Formula & System & Method & Remark & Result \\
\hline
oxygen diffusion in bulk body-centered cubic tungsten & - & r2SCAN & this method missed its lab check & hopping barrier of interstitial O 0.17 eV \\
O diffusion along the coincidence interface of Cu(111) with C-terminated 3C-SiC(-1-1-1) & 13:9 heterointerface supercell, azimuthal angle 13.9°, misfit strain of -1.4% and -1.4% accommodated in SiC & PBEsol & the same calculation in r2SCAN missed its lab check; an idealized interface & activation energy for migration of interstitial O along [$\bar{1}$01] 1.32 eV; activation energy for migration of interstitial O along [1$\bar{2}$1] 1.32 eV \\
O diffusion along the coincidence interface of Ir(111) with Al-terminated α-Al$_{2}$O$_{3}$(0001) & 3:1 heterointerface supercell, azimuthal angle 30°, misfit strain of -1.1% and -1.1% accommodated in Al$_{2}$O$_{3}$ & PBEsol & the same calculation in r2SCAN missed its lab check; an idealized interface; the cell's two interfaces act on each other across the thin layer & activation energy for migration of interstitial O along [$\bar{1}$01] 1.12 eV; activation energy for migration of interstitial O along [1$\bar{2}$1] 1.12 eV \\
O diffusion along the Σ11 (332)[1-10] symmetric tilt grain boundary in bcc Mo & - & RPBE & the same calculation in r2SCAN missed its lab check & activation energy for migration of interstitial O along [1$\bar{1}$0] 1.80 eV; activation energy for migration of interstitial O along [11$\bar{3}$] 1.19 eV \\
O transport along the Σ9 (114) symmetric [1$\bar{1}$0]-tilt grain boundary in face-centered cubic Ir & - & r2SCAN & this method missed its lab check & activation energy for migration of interstitial O along [1$\bar{1}$0] 0.58 eV; activation energy for migration of interstitial O along [22$\bar{1}$] 2.71 eV \\